DFT results

Task: estimate the DFT (r2SCAN) result for ordered BaIn$_{2.5}$Ga$_{1.5}$ (P$\bar{4}$m2).
Answer: volume 27.2 Å³/atom

Task: estimate the rev-vdW-DF2 result for Bi$_3$SbSe$_2$Te$_4$ (Cm).
Answer: volume 32.2 Å³/atom

Task: estimate the r²SCAN+rVV10 result for Y$_3$PdCu$_2$ (P4/mmm).
Answer: volume 20.7 Å³/atom

Task: estimate the DFT (PBEsol) result for Ni$_5$Ru$_3$Si$_{12}$ (C222).
Answer: volume 13.0 Å³/atom